CuCoAl2 (#225) by SevenNet-0 (machine-learned potential) => lowest optical phonon at the zone centre (negative if imaginary) 102.0 cm⁻¹
ordered AgCl0.5Br0.5 (#129) by PBE => lowest optical phonon at the zone centre (negative if imaginary) 23.25 cm⁻¹